Simulation summary

crystal  space group  case  functional  remark  isotropic ⁶⁷Zn hyperfine coupling a [MHz]  axial ⁶⁷Zn hyperfine coupling b (A∥ = a + 2b) [MHz]
wurtzite ZnO  P63mc  N on O's site, charge +1, spin 1, about C1 symmetry, nucleus: Zn with 3 O at 1.93 to 1.96 Å and 1 N at 2.01 Å, 2.01 Å from the atom with the most spin, mean of 2 alike  r²SCAN on HSE06 geometries  this charge is never the stable one; the isotropic part lacks core polarization  -20.5  2.30